Crystal & Symmetry & Method & Result \\
\hline
Ca3La2Sb3O14 & C2/m & r2SCAN & Ca 3d projected DOS at the Fermi level (states/eV per Ca atom) 0.044; La 5d projected DOS at the Fermi level (states/eV per La atom) 0.028; La 4f projected DOS at the Fermi level (states/eV per La atom) 0.061; Sb 5s projected DOS at the Fermi level (states/eV per Sb atom) 0.001; Sb 5p projected DOS at the Fermi level (states/eV per Sb atom) 0.003; O 2p projected DOS at the Fermi level (states/eV per O atom) 0.42 \\
Y6Ag5Ge & Cmmm & r2SCAN & Y 4d projected DOS at the Fermi level (states/eV per Y atom) 0.84; Ag 4d projected DOS at the Fermi level (states/eV per Ag atom) 0.056; Ge 4s projected DOS at the Fermi level (states/eV per Ge atom) 0.011; Ge 4p projected DOS at the Fermi level (states/eV per Ge atom) 0.29 \\